Calculated properties

With DFT-HSE06, we obtain for ordered Ge0.5Si0.5O2(100) surface (space group Cmmm) (12.1 Å film) an ionization energy of 9.34 eV.

Calculations on ordered ZnS0.4Se0.4Te0.2 (space group I-4m2) with Stillinger-Weber (force field) (remark: without LO-TO splitting) yield a highest zone-center phonon frequency of 443 cm-1.

With MACE-MPA-0 (machine-learned potential), we obtain for Ru2SrAs2(100) surface (space group I4/mmm) (4.2 Å film) a surface energy of 1.10 J/m2.

Calculations on a neutral missing molybdenum atom (VMo) (site 2 of 2) in Mo2WS6 (space group Cm) (27-atom cell) with vdW-DF-cx (remark: doubtful: the moment doesn't fit the electron count, so bands are partly filled on this k-mesh) yield a net spin moment of the cell of 0.539 μB and a largest spin moment on one atom of 0.080 μB.

Calculations on a neutral missing tungsten atom (VW) in ordered Hf0.5Zr0.5W2 (space group F-43m) (24-atom cell, from the pure elements) with DFT-r2SCAN (remark: doubtful: it includes the strain energy of another functional's geometry) yield a formation energy of 4.63 eV.

Calculations on AlCrTiC(10-10) surface (space group P-3m1) (12.8 Å film) with DFT-PBE (remark: doubtful) yield a mean distance to the nearest neighbour of 2.155 Å, a distance between the film's outermost nuclei of 11.88 Å and a shortest distance between two atoms of 1.897 Å.

Calculations on a neutral lithium interstitial (Li_i) in ordered Hf0.5Zr0.5GeO4 (space group I-4) (24-atom cell, from the pure elements) with DFT-PBE (remark: doubtful: it includes the strain energy of another functional's geometry) yield a formation energy of 1.69 eV.

With PBE+D3(BJ), we obtain for InGa3Se4 (space group P21/m) a computed widest gap near the Fermi level of 0.646 eV and a computed gap between filled and empty levels of 0.646 eV.

With DFT-PBE, we obtain for a neutral missing oxygen atom (VO) in GdNaO2 (space group I41/amd) (32-atom cell) a net spin moment of the cell of 56 μB and a largest spin moment on one atom of 6.767 μB.

Calculations on NaAgTaSbO6 (space group R3) with DFT (LDA) yield a computed band gap of 1.81 eV.

As measured, Ba0.5Sr0.5TiO3 (alloy, Pm-3m) has an optical gap of 3.96 eV (film). Calculations on a substitutional fluorine impurity at the oxygen site (FO) (6-fold site) in ordered Ba0.5Sr0.5TiO3 (space group I4mm) (1 in 24) with DFT-PBEsol yield a computed widest gap near the Fermi level of 1.889 eV and a computed gap between filled and empty levels of 0.000 eV.

In experiments on bulk GaAs (sphalerite, F-43m), the band gap is 1.42 eV (298 K). Calculations on the (110) surface of zinc-blende GaAs (space group F-43m) (8.0 Å film) with DFT-HSE06 yield a computed smallest direct gap of 2.045 eV.

With r2SCAN+rVV10, we obtain for MoTiS4 (space group P-6m2) (remark: doubtful) a density of states within about 0.4 eV of the Fermi level of 0.173 states/eV per atom.

Calculations on Zn2CdMg3O6 (space group P3m1) with DFT-PBEsol yield an elastic Debye temperature of 576.0 K.

With SCAN, we obtain for a 2D form of rhombohedral MoS2 (2 layers) a mean electron effective mass of 0.46 m_e.

Calculations on the (11-20) surface of TiMoN2 (space group P-6m2) (4.3 Å film) with DFT-PBEsol yield a mean distance to the nearest neighbour of 2.026 Å, a distance between the film's outermost nuclei of 2.678 Å and a shortest distance between two atoms of 1.983 Å.